{"compound": "SiO2(101) surface (α-cristobalite) bearing 4.9 OH/nm² as single silanols", "system": "reaction O-Hf(NEt2)3* + NH3 → O-Hf(NH2)(NEt2)2* + HNEt2 (co-reactant's ligand exchange; following O-H* + Hf(NEt2)4 → O-Hf(NEt2)3* + HNEt2; the grafted Hf is bonded to one O and one OH of the surface), surface supercell of 1.63 nm²", "method": "r2SCAN+rVV10", "H-N distance at the transition state (a bond that the reaction forms) [Å]": 1.31, "Hf-N distance at the transition state (a bond that the reaction forms) [Å]": 2.29, "N-H distance at the transition state (a bond that the reaction breaks) [Å]": 1.31, "Hf-N distance at the transition state (a bond that the reaction breaks) [Å]": 2.24, "lower bound on the transition state's imaginary frequency [cm-1]": 1262}
{"compound": "clean TiN (100) facet", "system": "reaction PhSH → SPh* + H* (by S-H scission, with the H going to the surface's N; PhSH = benzenethiol), supercell area of 1.16 nm²", "method": "r2SCAN+rVV10", "H-N distance at the transition state (a bond that the reaction forms) [Å]": 1.56, "S-H distance at the transition state (a bond that the reaction breaks) [Å]": 1.50, "lower bound on the transition state's imaginary frequency [cm-1]": 490}
{"compound": "β-Si3N4(0001) with 6.0 NH2 and 6.0 NH per nm²", "system": "reaction N-H* + SiH3(NSi2H6) → N-SiH3* + disilazane (first ligand exchange), 1.50 nm² cell", "method": "r2SCAN+rVV10", "H-N distance at the transition state (a bond that the reaction forms) [Å]": 1.74, "Si-N distance at the transition state (a bond that the reaction forms) [Å]": 1.82, "N-H distance at the transition state (a bond that the reaction breaks) [Å]": 1.07, "Si-N distance at the transition state (a bond that the reaction breaks) [Å]": 2.52, "lower bound on the transition state's imaginary frequency [cm-1]": 149}